{"compound": "an O vacancy near the interface of HfO2 on GaN(0001)", "system": "4.7 Å into the amorphous HfO2 from interface 2, the N face, (000-1), of GaN against HfO2, at a site bonded to 3 Hf, Fermi level at the VBM of GaN, against O2 molecules", "method": "HSE06", "remark": "one site in one model; not checked against measurements", "formation energy, charge state +1 [eV]": 3.09, "formation energy, charge state 0 [eV]": 6.33}
{"compound": "monoclinic HfO₂", "space_group": "P2₁/c", "system": "Mg_Hf-Cuᵢ pair, charge +2, spin 1/2, about C1 symmetry, nucleus: O with 3 Hf at 2.05 to 2.14 Å, 2.64 Å from the atom with the most spin", "method": "DD-PBE0 on HSE06 geometries", "isotropic ¹⁷O hyperfine constant A_iso [MHz]": -11.1, "A_dip(¹⁷O) (A∥ = A_iso + 2A_dip) [MHz]": -14.6, "oxygen-17 quadrupole coupling constant (QCC) [MHz]": -1.30, "spin-up minus spin-down electron count in the atom's Voronoi cell [electrons]": 0.084}
{"compound": "non-crystalline Si₃N₄ functionalized with NH₂ at 4.3 groups/nm² and NH at 4.3 groups/nm²", "system": "C atom (in a molecule with no bond to the surface; bonded to 3 H and C; one of 2 alike) of intact adsorbed iPrOH, adsorbate coverage of 0.86 per nm²", "method": "PBEsol ΔSCF on r²SCAN+rVV10 geometries", "remark": "not checked against measurements; one small patch, and a learned potential made the glass; the surface is metastable, as it has a lower form", "C 1s CLS referenced to C bonded to 3 H and C in the free iPrOH molecule, mean of 2 such atoms [eV]": -1.54}
{"compound": "initially bare W(110), after adding 14.2 F per nm²", "system": "one impact of a neutral 15 eV Ar atom, incident along the normal, aimed at a point 0.1 Å from the highest atom, which is F, on a line that passes 0.08 Å from F 1.6 Å above the top and 1.37 Å from W at the top, slab at 0 K, depths below the host's highest atom, negative above it", "method": "r²SCAN molecular dynamics", "remark": "one trajectory, not a mean", "slab KE at t = 75.9 fs [eV]": 5.72, "slab KE at t = 92.2 fs [eV]": 4.74, "slab KE at t = 134.7 fs [eV]": 3.90}
{"compound": "α-quartz SiO₂", "system": "C_Si-Kᵢ pair, most favourable atomic arrangement for each defect charge", "method": "HSE06", "remark": "the supercell may bias an open shell's anisotropy; depends on the cell's size; not checked against measurements", "(+1/0) charge transition level above the VBM at -1.5% hydrostatic volume change [eV]": 5.223, "(+1/0) charge transition level above the VBM at +1.5% hydrostatic volume change [eV]": 4.943, "(+1/0) charge transition level above the VBM at -2% biaxial strain in the (001) plane [eV]": 5.429, "Fermi level above EV at which the stable charge state changes between +1 and 0, for the lowest-energy defect orientation at -1% strain under uniaxial stress along [100] [eV]": 5.198, "Fermi level above EV at which the stable charge state changes between +1 and 0, for the lowest-energy defect orientation at +1% strain under uniaxial stress along [100] [eV]": 5.008}
{"compound": "amorphous InGaZnO_x (In/Ga/Zn molar ratio 3/1/1)", "system": "O atom (bonded to 2 In and 2 Ga; to 2 In and 1 Ga without the defect; 3.44 Å from the defect) at interstitial H (charge +1; as a hydroxyl; nearest metals Zn at 2.3 Å, In at 2.6 Å, In at 2.6 Å, In at 2.6 Å and In at 3.0 Å)", "method": "LAK on r²SCAN geometries", "remark": "such values missed their lab check; a learned potential made the glass; the structure isn't a minimum in HSE06; includes a lasting rearrangement of the glass", "¹⁷O quadrupolar coupling constant C_Q [MHz]": -3.67}
{"compound": "bare α-Al2O3(1-102)", "system": "C atom (bonded to 2 H, C and S) of intact adsorbed EtSH, coverage 0.82 per nm²", "method": "PBEsol ΔSCF on r²SCAN+rVV10 geometries", "remark": "not checked against measurements; at best metastable, as a reacted form is lower", "core-level C 1s binding-energy shift relative to C bonded to 2 H, C and S in gaseous EtSH [eV]": -0.25}
{"compound": "H_i in a-In-Ga-O (In:Ga = 1:2)", "system": "q = -1, H–Ga = 1.72 Å, H–In = 2.11 Å, nearest O at 2.43 Å from H", "method": "r²SCAN", "remark": "a learned potential made the glass; this method's wavenumbers just missed their lab check", "highest H vibrational frequency in the harmonic approximation [cm^-1]": 1386, "H Bader charge [e]": -0.50}